{"formula": "sinoite (Si₂N₂O)", "case": "interstitial P diffusion, path: the lowest for long-range travel along one line, charge +1", "xc": "HSE06", "remark": "not checked against measurements", "migration barrier E_m [eV]": 0.97, "migration volume (positive if pressure raises the barrier) [Å³]": -1.4, "slope of migration energy vs. tensile biaxial strain in the (001) plane [meV/%]": 16, "strain coefficient of the migration energy under uniaxial tension along [100] [meV/%]": 21}
{"formula": "α-cristobalite SiO2(101) with 4.9 single silanols per nm²", "case": "reaction O-W(NtBu)2(NMe2)* + O3 → O-W(NtBu)2(NMeCH2-OOOH)* (oxidant's insertion; following O-H* + W(NtBu)2(NMe2)2 → O-W(NtBu)2(NMe2)* + HNMe2; the grafted W is bonded to one O of the surface), 1.63 nm² cell", "xc": "RPBE//r²SCAN+rVV10", "remark": "not checked against measurements; an electron probably moves on adsorption; the surface has already gained unpaired spins", "reactant adsorption energy (negative if bound) [eV]": 0.47}
{"formula": "2H-WS2", "sg": "P63/mmc", "case": "Cl on S's site next to interstitial H, 2H polytype, at the measured lattice, charge 0, Cs symmetry, local vibrational mode: the 3rd highest of 6, a bend or wag of H across its bonds to W and Cl", "xc": "RPBE", "harmonic vibrational frequency [cm-1]": 589}
{"formula": "NH₄⁺-assisted cleavage by F⁻ of the Si–Ge bond in a SiH₃-GeH₃ cluster representing SiGe in water", "case": "associative route in 1 M pre-associated etchant with 3 extra explicit solvent waters", "xc": "LC-ωPBE-D3(BJ)/SMD//B3LYP-D4", "remark": "this method missed its lab check", "free energy of the pre-reaction complex with respect to the isolated reactants at 25 °C [kJ/mol]": 30.8, "ΔG of TS1 for Si-F bond formation at 25 °C with respect to the separate reactants [kJ/mol]": 70.6, "free-energy difference at 25 °C (first intermediate, an adduct, minus separated reactants) [kJ/mol]": 58.3, "G(INT2) − G(separated reactants) at 25 °C (bond broken, new group on the center) [kJ/mol]": 87.9, "free-energy change for forming the third intermediate (cleaved bond, new group at the reaction centre) from the separated reactants at 25 °C [kJ/mol]": 86.7, "Gibbs free energy change at 25 °C from the separated reactants to transition state 4 (H-transfer step) [kJ/mol]": 89.6}
{"formula": "(1̄11) facet of monoclinic HfO₂ hydroxylated to 2.3 terminal and 2.3 bridging OH sites per nm²", "case": "band of the bend of CH bonded to two C and Ru (the 5th highest in wavenumber of 6 such; 2 modes per cell) at the reacting site after the step O-H* + RuCp2 → O-Ru(C5H5)* + CpH, cell area 1.3 nm²", "xc": "rev-vdW-DF2", "remark": "not checked against measurements; the product may have lower forms", "IR intensity per cell from the dynamic dipole normal to the surface [km/mol]": 1.8}
{"formula": "reaction Pt(MeCp)(CH3)3* + O* → Pt(cyclo[C(CH2)CHCHCHCH])(CH3)3* + OH* on Pt(111)", "xc": "RPBE//rev-vdW-DF2", "activation energy E_a (reference: reactants adsorbed separately) [eV]": 0.78}
{"formula": "free-standing (011) slab of polar orthorhombic (Pca21) Hf₀.₅Zr₀.₅O₂ with 8 cation layers", "case": "polar axis along c, alternating Hf/Zr layers, 3 OH⁻ added to the positive face and 3 H⁺ to the negative face per 1×2 cell (75 Å²)", "xc": "r²SCAN on r²SCAN+rVV10 geometries", "remark": "not checked against measurements; includes the effect of the field from its faces' net charge; the bare film is only metastable; it may have no barrier to the lower form; only metastable", "H₂O uptake energy of the bare film, normalised to the number of charge pairs placed on its faces (negative if favourable) [eV]": -2.464}
{"formula": "NbAl3", "sg": "I4/mmm", "case": "D022 structure, in tension along [101], other stresses relaxed", "xc": "r2SCAN", "transverse strain along [010] at 1% tensile strain [%]": -0.2, "transverse strain along [010] at 2.5% tensile strain [%]": -0.5, "transverse strain along [010] at 5% tensile strain [%]": -1.0, "transverse strain along [010] at 7.5% tensile strain [%]": -1.5, "transverse strain along [010] at 10% tensile strain [%]": -2.1, "transverse strain along [010] at 12.5% tensile strain [%]": -2.7}
{"formula": "La₂O₃(0001) (hexagonal, bare surface)", "case": "reaction LaCl3* + NH3(g) → LaCl3(NH3)* at a top La atom (originally bonded to 6 O), 1.20 nm² surface cell", "xc": "ωB97M-V//r²SCAN+rVV10", "remark": "not checked against measurements; a state may be metastable; the last uptake includes an O atom's return to its site", "ligand uptake energy (negative = exothermic) [eV]": -0.47}
{"formula": "β-Si3N4(0001) with 6.0 OH and 6.0 NH per nm²", "case": "one impact of a neutral 50 eV Ar atom, incident along the normal, on a line that passes 1.51 Å from H 1.1 Å above the top and 0.44 Å from H 0.5 Å above the top, slab at 0 K, at the moment of the greatest force on the projectile", "xc": "PBEsol on r²SCAN geometries", "remark": "not checked against measurements; one trajectory, not a mean", "E_pot relative to the resting slab plus the isolated projectile [eV]": 14.45}
{"formula": "gas-phase protolysis SiH(N(CH3)2)3 + HI → SiHI(N(CH3)2)2 + HN(CH3)2", "xc": "PW6B95-D3(BJ)//ωB97X-D3(BJ)", "enthalpy change from reactants to products at 298 K [kJ/mol]": -28.3}
{"formula": "diamond cubic Si", "sg": "Fd-3m", "case": "S on Si's site next to interstitial N, charge 0, spin 1/2, about Cs symmetry, nucleus: Si with 1 S at 2.30 Å and 3 Si at 2.34 to 2.35 Å, 3.9 Å from the atom with the most spin", "xc": "HSE06", "remark": "the cell is far too small for this state", "N↑ − N↓ in the atom's Voronoi cell [electrons]": 0.073, "N_s↑ − N_s↓ in the atom's PAW sphere [electrons]": 0.003, "p-orbital spin population in the atom's PAW sphere [electrons]": 0.021, "integrated d spin density inside the atomic PAW sphere [electrons]": 0.001}
{"formula": "β-Ga₂O₃(010) (clean surface)", "case": "etch step HBr(g) → Br (on 2 Ga) + H (on 1 O) (HBr splitting its H-Br bond, starting over Ga and O), 1.37 nm² surface cell", "xc": "HSE06-D3(BJ)//r²SCAN+rVV10", "remark": "not checked against measurements; the surface is metastable, as it has a lower form", "E(product) − E(separated reactants) [eV]": -2.85, "energy change for the same dissociation from isolated reactants to the lowest-energy product found, in any bonding arrangement [eV]": -2.97}
{"formula": "a-Ga-Zn-O (cation ratio Ga:Zn = 2:1)", "case": "Zn atom (bonded to 5 O; 3.57 Å from the defect) at interstitial H (charge -1; as H on metal; nearest metals Ga at 1.5 Å, Ga at 2.5 Å, Ga at 2.8 Å, Ga at 3.0 Å and Ga at 3.1 Å)", "xc": "HSE06 on r²SCAN geometries", "remark": "such values missed their lab check; a learned potential made the glass; usually not the lowest form at this charge", "⁶⁷Zn quadrupole coupling constant (C_Q) [MHz]": -15.8}
{"formula": "TaSi2", "sg": "P6222", "case": "C40 structure, in tension along [10-10], other stresses relaxed", "xc": "r2SCAN", "minimum acoustic wave modulus ρv_min² (12.5% strain in tension) [GPa]": 47.5}
{"formula": "hydroxyl-covered (0001) plane of α-phase Al₂O₃ with 15.3 × 10¹⁴ bridging OH groups per cm²", "case": "ordered monolayer of the aminosilane C16H34F3NSi (O-H* + R-SiMe2(NMe2) → O-SiMe2R* + HNMe2, R = 12,12,12-trifluorododecyl), Γ = 2.04 molecules nm⁻², 2/cell", "xc": "rev-vdW-DF2", "remark": "this kind of calculation missed its lab check; such changes were mostly too negative", "work function change upon coating (vacuum level shift, no band bending) [eV]": 0.67}
{"formula": "HMe-amd adsorbed on Al-terminated Ni2Al3(10-11)", "case": "HMe-amd: N,N'-dimethylacetamidine", "xc": "detailed balance with unit sticking on rev-vdW-DF2", "remark": "this method missed its lab check on binding energies", "log10 of the rate constant for desorption in s⁻¹ at 200 °C": -6.9, "log10 of the rate constant for desorption in s⁻¹ at 300 °C": -2.2, "log10 of the rate constant for desorption in s⁻¹ at 400 °C": 1.1}
{"formula": "atomic H adsorbed on Ru(10-15) precovered with 1.2 dmpd per nm²", "case": "1.69 nm² cell, dmpd: 2,4-dimethylpentadienyl", "xc": "rev-vdW-DF2", "nearest-neighbour H_ads–Ru_surf distance [Å]": 1.80}
{"formula": "Si₃N₄/Al₀.₂₅Ga₀.₇₅N stack with interfaces on the polar Al₀.₂₅Ga₀.₇₅N faces", "case": "Si atom (bonded to 4 N at 1.69 to 1.81 Å; 1.7 Å from the defect's centre; 3.0 Å into the amorphous Si3N4 from the interface at the N face (000-1) of Al0.25Ga0.75N) at an N vacancy (charge +3; 4.0 Å into the amorphous Si3N4 from the interface at the N face (000-1) of Al0.25Ga0.75N) in a stack", "xc": "PBEsol ΔSCF on HSE06 geometries", "remark": "atoms' shifts narrowly missed their lab check; one small model of the interface; the frozen core made Si's shifts 12% too large in test molecules", "Si 2p core-level shift relative to the same atom in the defect-free structure [eV]": 1.95, "Si 2p initial-state shift referenced to the same atom without the defect [eV]": 2.01, "final-state contribution to the Si 2p core-level shift relative to the same atom without the defect [eV]": -0.06}
{"formula": "CO₂* decomposition into CO* and O* on iridium (111) precovered with 7.8 CO nm⁻²", "case": "surface cell area 1.03 nm²", "xc": "RPBE//rev-vdW-DF2", "remark": "not checked against measurements; the layer rearranges into a higher form than its reference, and a lower one may exist", "energy change of the surface reaction, each species adsorbed on its own [eV]": 0.80}
{"formula": "GaAs", "case": "interstitial Fe atom, charge +2, spin 2, about C3v symmetry, nucleus: Ga with 4 As at 2.43 to 2.54 Å and 1 Fe at 2.86 Å, 2.86 Å from the atom with the most spin, mean of 3 alike", "xc": "PBEsol on HSE06 geometries", "remark": "the isotropic part lacks core polarization", "⁶⁹Ga isotropic hyperfine coupling [MHz]": 2.80, "anisotropic part (A∥ − a_iso)/2 of the ⁶⁹Ga hyperfine interaction [MHz]": 2.50}
{"formula": "amorphous In-Ga-Zn oxide (In:Ga:Zn = 1:3:6)", "case": "O atom (bonded to 1 In, 1 Ga and 2 Zn; 3.47 Å from the defect) (the lower in coupling of 2 such) at an O vacancy with one H 3.6 Å away (charge -1; as H on metal; the missing O was bonded to 4 Zn; the metals nearest to the vacant site are Zn at 1.6 Å, In at 1.6 Å, Zn at 1.9 Å, Zn at 3.3 Å and Zn at 3.5 Å)", "xc": "HSE06 on r²SCAN geometries", "remark": "such values missed their lab check; a learned potential made the glass; metals trap two of the electrons, and in HSE06 such forms are almost never as stable as charge +1; the sign means little, as η is near 1", "nuclear quadrupole coupling constant C_Q of ¹⁷O [MHz]": -3.07}
{"formula": "vitreous As₂Se₃", "case": "reaction As-Se + NH3 → As-NH2 + H-Se of one molecule with one As-Se bond, mean from a sample of 3 typical bonds", "xc": "PBE0-D3(BJ) on r²SCAN+rVV10 geometries", "remark": "barely checked against measurements; a learned potential made the glass; probably about 0.2 eV too low, to judge by coupled cluster on molecules; at some sites the attacked bond doesn't fully break; a higher saddle may lie on the way; at some sites a higher saddle may lie on the way; at some sites it includes the molecule's move from another atom, where it may react more easily", "energy barrier relative to the most stable pre-reaction complex at the bond [eV]": 1.49}
{"formula": "CH₃CHCH₂* dissociation to CH₂CHCH₂* and H* on the Al/Rh-terminated RhAl(110) surface at a preadsorbed Al(CH₃) coverage of 5.9 nm⁻²", "case": "surface cell area 1.01 nm²", "xc": "optB88-vdW//rev-vdW-DF2", "remark": "the same calculation in rev-vdW-DF2 missed its lab check on clean surfaces' barriers; the surface itself rearranges; an adsorbed state may be short-lived; the layer rearranges into a higher form than its reference, and a lower one may exist", "reverse barrier referenced to the products adsorbed separately [eV]": 1.46}
{"formula": "GaN", "case": "In dopant on a Ga site paired with a B dopant on a Ga site, charge +1, spin 1/2, about C1 symmetry, nucleus: N with 4 Ga at 1.95 Å, 2.97 Å from the atom with the most spin", "xc": "r²SCAN on HSE06 geometries", "¹⁴N nuclear quadrupole coupling constant [MHz]": 0.27, "N↑ − N↓ in the atom's Voronoi cell [electrons]": 0.051}
{"formula": "C_Si near the 4H-SiC(11̄00)/SiO₂ interface", "case": "4-coordinated site (all O) in amorphous SiO₂, 5.8 Å away from interface 1", "xc": "HISS", "remark": "one site in one model; shallow levels aren't counted; includes a wider rearrangement of the stack; its depth differs with its charge", "equilibrium charge state for E_F = E_VBM of 4H-SiC [e]": 1, "q(E_F = E_C), 4H-SiC [e]": 0.00}
{"formula": "reaction MoHCp(CO)3* → MoHCp(CO)2* + CO* on Mo(110) precovered with 11.4 O per nm²", "case": "surface cell area 1.75 nm²", "xc": "harmonic transition-state theory on r²SCAN+rVV10//rev-vdW-DF2", "remark": "the same calculation in rev-vdW-DF2 missed its lab check on clean surfaces' barriers; a bond is so stretched that an adsorbate may be little more than its pieces; it may split as it lands; the layer has a lower arrangement that the search missed; may be too fast, as any rise to the separated fragments isn't counted", "base-10 logarithm of the forward reaction rate constant in s⁻¹ at 200 °C": 7.4, "base-10 logarithm of the forward reaction rate constant in s⁻¹ at 300 °C": 8.3, "base-10 logarithm of the forward reaction rate constant in s⁻¹ at 400 °C": 8.9}
{"formula": "an O vacancy with added H near the interface of monoclinic HfO2(001) on amorphous SiO2", "case": "2.5 Å into the monoclinic HfO2 from interface 1", "xc": "HSE06", "remark": "one site in one model", "integrated spin density in charge state 0 [μ_B]": 1, "length of the shortest bond formed by the H atom, with Hf, charge state 0 [Å]": 1.986, "partial charge of the hydrogen atom from intrinsic atomic orbitals, charge state 0 [e]": -0.29, "largest atomic Hirshfeld spin population, on Hf, charge state 0 [μ_B]": 0.32}
{"formula": "AlN(101̄0), clean surface", "case": "band of the C-H stretch of CH3 bonded to N (the 3rd highest in wavenumber of 6 such; one mode per cell) at the reacting site after the step Hf(NMe2)4 → Hf(NMe2)3* + NMe2*, cell area 0.9 nm²", "xc": "r²SCAN+rVV10", "remark": "the product may have lower forms", "harmonic frequency [cm-1]": 3088, "Morse estimate of the anharmonic vibrational wave number [cm-1]": 2959, "harmonic wavenumber ν̃ of the deuterated analogue (D instead of H) [cm-1]": 2281}
{"formula": "W", "sg": "Im3̄m, No. 229", "case": "random substitution of tungsten by sulfur, 3.0 defects per 100 lattice sites", "xc": "PBEsol", "typical nearest-neighbor distance d(S–S) [Å]": 5.24, "typical shortest S–W distance for each S atom [Å]": 2.49, "typical nearest-neighbor distance d(W–W) [Å]": 2.70}
{"formula": "Ru₂Al₃", "sg": "I4/mmm, No. 139", "case": "Ta dissolved, element-rich limits at μ_i = μ_i(pure element) or where a vacancy formation energy reaches zero, other compounds neglected", "xc": "r2SCAN", "remark": "this method missed its lab check; this route is in doubt", "equilibrium activation energy Q for diffusion via Ru vacancies in the Ru-rich limit, measured from its lowest-energy site [eV]": 9.10, "equilibrium E_a for Al-vacancy-assisted diffusion from the ground-state site, Ru-rich [eV]": 3.47, "equilibrium E_a for Ru-vacancy-assisted diffusion from the ground-state site, Al-rich [eV]": 4.00, "equilibrium activation energy Q for diffusion via Al vacancies in the Al-rich limit, measured from its lowest-energy site [eV]": 4.74}
{"formula": "aqueous [Ru(C5H7O2)2(H2O)2]⁺", "case": "octahedral, doublet, ligand bound by 4 carbonyl O; ligand, in any protonation state: acetylacetonate", "xc": "B3LYP-D4/C-PCM with 12 explicit outer waters", "average of the Ru–O(C=O) bond lengths [Å]": 2.007, "d_avg(Ru–OH₂) [Å]": 2.077, "number of hydrogen bonds accepted from the solute by outer-shell water molecules": 4, "number of H-bonds accepted from outer-shell waters": 5}